r²SCAN+D3(BJ) gives TaZrMoS$_{6}$ [P3m1, no. 156] an electronic DOS in a window of about ±0.2 eV centered on the Fermi energy of 0.373 states/eV per atom, an isotropic shear modulus μ (Hill approximation) of 29.14 GPa, a Young's modulus (Voigt–Reuss–Hill average) of 73.65 GPa, a stiffness matrix element C11 of 186.7 GPa, a stiffness matrix element C12 of 67.72 GPa and a stiffness matrix element C13 of 8.52 GPa.
DFT-PBEsol gives ZrGe [Cmcm] (on the lattice of ZrSi) an electronic DOS in a window of about ±0.2 eV centered on the Fermi energy of 0.282 states/eV per atom and an avg. Fermi velocity v$_{F}$ of 4.692 10⁵ m/s.
DFT-HSE06 gives Hf$_{2}$TiVN$_{2}$ [Pm, no. 6] an electronic DOS in a window of about ±0.2 eV centered on the Fermi energy of 0.296 states/eV per atom.
WC gives Cr$_{2}$RhAu$_{5}$ [I4/mmm, no. 139] an electronic DOS in a window of about ±0.2 eV centered on the Fermi energy of 0.698 states/eV per atom, a spin polarization around the Fermi energy of 75.01 % and a largest local magnetic moment (spin contribution) of 3.556 μ_B.
HSE12s gives Ti$_{3}$Cu$_{4}$Sn$_{2}$ [P-62m, no. 189] an electronic DOS in a window of about ±0.2 eV centered on the Fermi energy of 0.415 states/eV per atom.
DFT-HSE06 gives Ga3Al2N4P [R3m] (+1% biaxial strain in the (10-10) plane) an electronic DOS in a window of about ±0.2 eV centered on the Fermi energy of 0.050 states/eV per atom, an E(ε) − E(0) of 2.668 meV per atom and an average of the two in-plane principal stresses (tension taken as positive) of 3.243 GPa.
DFT-HSE06 predicts that ZrIrRhNi [Pmmm] has an electronic DOS in a window of about ±0.2 eV centered on the Fermi energy of 0.621 states/eV per atom and an avg. Fermi velocity v$_{F}$ of 4.587 10⁵ m/s.
BEEF-vdW gives Si$_{2}$CGe [Fmm2, no. 42] an electronic DOS in a window of about ±0.2 eV centered on the Fermi energy of 0.034 states/eV per atom.
DFT-r2SCAN predicts that CaNi$_{3}$ [R-3m, no. 166] has an electronic DOS in a window of about ±0.2 eV centered on the Fermi energy of 0.890 states/eV per atom and an avg. Fermi velocity v$_{F}$ of 3.051 10⁵ m/s.
DFT (LDA) predicts that HfCuGaAl [Pmmm, no. 47] has an electronic DOS in a window of about ±0.2 eV centered on the Fermi energy of 0.327 states/eV per atom and an avg. Fermi velocity v$_{F}$ of 6.438 10⁵ m/s.
r²SCAN+SOC gives Ti2CO [P4/mmm] an electronic DOS in a window of about ±0.2 eV centered on the Fermi energy of 0.439 states/eV per atom.
DFT-r2SCAN predicts that TaCrSiC$_{3}$ [P3m1, no. 156] (in the TaMoSiC$_{3}$ lattice) has an electronic DOS in a window of about ±0.2 eV centered on the Fermi energy of 0.329 states/eV per atom, a spin polarization around the Fermi energy of -45.48 % and a largest local magnetic moment (spin contribution) of 2.156 μ_B.
PBEsol+SOC gives NbIr2Cu [P4/mmm] an electronic DOS in a window of about ±0.2 eV centered on the Fermi energy of 0.250 states/eV per atom.
optB88-vdW predicts that CaGaN [P4/nmm, no. 129] has an electronic DOS in a window of about ±0.2 eV centered on the Fermi energy of 0.144 states/eV per atom.
r²SCAN+SOC predicts that YHfCu$_{2}$ [P4/mmm, no. 123] (in the YHfZn$_{2}$ lattice) has an electronic DOS in a window of about ±0.2 eV centered on the Fermi energy of 0.915 states/eV per atom and an avg. Fermi velocity v$_{F}$ of 2.935 10⁵ m/s.
DFT-HSE06 predicts that D03 Ta$_{3}$W has an electronic DOS in a window of about ±0.2 eV centered on the Fermi energy of 0.863 states/eV per atom and an avg. Fermi velocity v$_{F}$ of 7.213 10⁵ m/s.
DFT-HSE06 gives omega-phase titanium (ε_[0001] = -0.75%, uniaxial) an electronic DOS in a window of about ±0.2 eV centered on the Fermi energy of 0.397 states/eV per atom, an avg. Fermi velocity v$_{F}$ of 2.157 10⁵ m/s, an E(ε) − E(0) of 0.766 meV per atom and a longitudinal stress in uniaxial tension (+) or compression (−) of -2.299 GPa.
r²SCAN+SOC gives L12 VPd$_{3}$ (ε = +2.25% along [111], all other strain components zero) (remark: not the ground state) an electronic DOS in a window of about ±0.2 eV centered on the Fermi energy of 1.090 states/eV per atom, a largest local magnetic moment (spin contribution) of 1.649 μ_B and a maximum absolute site-resolved orbital moment m$_{orb}$ of 0.025 μ_B.
DFT-r2SCAN gives ScRhZn$_{2}$ [I4/mmm, no. 139] an electronic DOS in a window of about ±0.2 eV centered on the Fermi energy of 0.298 states/eV per atom, an avg. Fermi velocity v$_{F}$ of 7.295 10⁵ m/s, a direction-averaged ω$_{p}$ of 5.375 eV, an ω$_{p}$ (basal plane) of 5.793 eV, an intraband plasma frequency ω$_{p}$ (E ∥ c) of 4.424 eV and a (ρλ)_avg over directions of 13.08 10⁻¹⁶ Ω m².
WC gives WNb2C3 [Amm2] (on the lattice of WMo2C3) an electronic DOS in a window of about ±0.2 eV centered on the Fermi energy of 0.578 states/eV per atom.
SCAN+rVV10 gives LaAg$_{2}$Al$_{2}$ [I4/mmm, no. 139] ((110) in-plane biaxial strain of +1.5%) an electronic DOS in a window of about ±0.2 eV centered on the Fermi energy of 0.597 states/eV per atom, an E(ε) − E(0) of 3.299 meV per atom and an average of the two in-plane principal stresses (tension taken as positive) of 1.661 GPa.
HSE03 gives SrCuSn [P6$_{3}$/mmc, no. 194] an electronic DOS in a window of about ±0.2 eV centered on the Fermi energy of 0.648 states/eV per atom.
DFT-r2SCAN gives Ir$_{2}$CuAl$_{6}$ [P-3m1, no. 164] an electronic DOS in a window of about ±0.2 eV centered on the Fermi energy of 0.411 states/eV per atom.
DFT-PBEsol gives LuAu$_{2}$In$_{2}$ [I4/mmm, no. 139] (remark: doubtful) an electronic DOS in a window of about ±0.2 eV centered on the Fermi energy of 0.434 states/eV per atom.
LDA+SOC gives 1T-NbSe2 [P-3m1] (at 8 GPa) an electronic DOS in a window of about ±0.2 eV centered on the Fermi energy of 0.548 states/eV per atom and an avg. Fermi velocity v$_{F}$ of 5.130 10⁵ m/s.
DFT-r2SCAN gives Pd$_{2}$Au [Immm, no. 71] an electronic DOS in a window of about ±0.2 eV centered on the Fermi energy of 1.359 states/eV per atom, an avg. Fermi velocity v$_{F}$ of 2.818 10⁵ m/s, a direction-averaged ω$_{p}$ of 6.112 eV and a (ρλ)_avg over directions of 7.068 10⁻¹⁶ Ω m².
mBEEF gives HfCo$_{3}$Al$_{2}$ [P4/mmm, no. 123] an electronic DOS in a window of about ±0.2 eV centered on the Fermi energy of 0.492 states/eV per atom.
r²SCAN+SOC predicts that FeB-type hafnium monosilicide (+3.38% [010]/[100] shear strain) has an electronic DOS in a window of about ±0.2 eV centered on the Fermi energy of 0.189 states/eV per atom, an E(ε) − E(0) of 9.270 meV per atom and a shearing stress (τ) of 5.205 GPa.
DFT-HSE06 gives Cu$_{3}$Zn$_{5}$ [Cmmm, no. 65] an electronic DOS in a window of about ±0.2 eV centered on the Fermi energy of 0.172 states/eV per atom.
DFT (LDA) gives Nb$_{2}$WTiC$_{4}$ [P3m1, no. 156] an electronic DOS in a window of about ±0.2 eV centered on the Fermi energy of 0.660 states/eV per atom.
DFT-HSE06 predicts that HfMoGe$_{4}$ [C2/m, no. 12] (in the NbMoGe$_{4}$ lattice) has an electronic DOS in a window of about ±0.2 eV centered on the Fermi energy of 0.250 states/eV per atom.
MS1 predicts that NbRuSi [P-6m2, no. 187] (+3% biaxial strain in (10-10), no Poisson relaxation) has an electronic DOS in a window of about ±0.2 eV centered on the Fermi energy of 0.531 states/eV per atom, an avg. Fermi velocity v$_{F}$ of 5.289 10⁵ m/s, an E(ε) − E(0) of 39.32 meV per atom and an average of the two in-plane principal stresses (tension taken as positive) of 13.62 GPa.